1. a single Ag adatom on two layers of pseudomorphic Ag on Mo(110): transition-state theory on PBEsol with r²SCAN+rVV10's prefactor (remark: not checked against measurements; the added element's arrangement is assumed; the prefactor is assumed, and may be tenfold off) adatom-surface atom exchange rate per path at 25 °C 0.0012 s⁻¹, adatom-surface atom exchange rate per path at 100 °C 1.4 s⁻¹, adatom-surface atom exchange rate per path at 250 °C 4300 s⁻¹, adatom-surface atom exchange rate per path at 400 °C 370000 s⁻¹